{"compound": "clean (100) surface of tungsten", "system": "one impact of a neutral 25 eV He atom, incident at 90° to the surface plane, undeflected path 0.77 and 1.23 Å from W atoms at the top and 1.5 Å below it, respectively, target temperature 0 K, depth increasing inward from the highest host atom", "method": "r2SCAN molecular dynamics", "remark": "one trajectory, not a mean", "depth coordinate of the projectile at time 37.8 fs [Å]": -3.35}
{"compound": "clean (111) surface of platinum", "system": "one impact of a neutral 6.8 eV Xe atom, target at 0 K, bombarded at 30° to the normal, line of incidence 1.73 and 1.21 Å from two Pt atoms in the top surface plane, depth zero at the highest host atom, negative on the vacuum side", "method": "r2SCAN molecular dynamics", "remark": "one trajectory, not a mean", "depth coordinate of the projectile at time 119.4 fs [Å]": -1.61, "depth coordinate of the projectile at time 161.4 fs [Å]": -1.93, "depth coordinate of the projectile at time 197.4 fs [Å]": -2.40, "depth coordinate of the projectile at time 233.4 fs [Å]": -2.90, "depth coordinate of the projectile at time 305.4 fs [Å]": -3.88, "depth coordinate of the projectile at time 341.4 fs [Å]": -4.36}
{"compound": "F-terminated Si(100)-(2×1) (one F per dimer atom)", "system": "one impact of a neutral 5 eV H atom, incident along the normal, on a line that passes 1.31 Å from Si 2.5 Å below the top and 0.63 Å from Si 3.9 Å below the top, slab at 0 K, depths below the host's highest atom, negative above it", "method": "r2SCAN molecular dynamics", "remark": "one trajectory, not a mean", "depth coordinate of the projectile at time 12.5 fs [Å]": 0.30, "depth coordinate of the projectile at time 14.4 fs [Å]": 0.93, "depth coordinate of the projectile at time 21.9 fs [Å]": 2.87, "depth coordinate of the projectile at time 30.6 fs [Å]": 0.56, "depth coordinate of the projectile at time 37.3 fs [Å]": -1.31, "depth coordinate of the projectile at time 46.4 fs [Å]": -3.82}
{"compound": "clean (111) surface of copper", "system": "one impact of a neutral 15 eV Ar atom, incidence along the surface normal, impact parameters of 0.71 Å and 1.90 Å with respect to two first-layer Cu atoms, surface temperature 0 K, depth counted downward from the top host atom", "method": "r2SCAN molecular dynamics", "remark": "one trajectory, not a mean", "depth coordinate of the projectile at time 1.3 fs [Å]": -3.94, "depth coordinate of the projectile at time 8.9 fs [Å]": -3.29, "depth coordinate of the projectile at time 16.6 fs [Å]": -2.64, "depth coordinate of the projectile at time 24.4 fs [Å]": -1.99, "depth coordinate of the projectile at time 33.1 fs [Å]": -1.36, "depth coordinate of the projectile at time 35.2 fs [Å]": -1.25}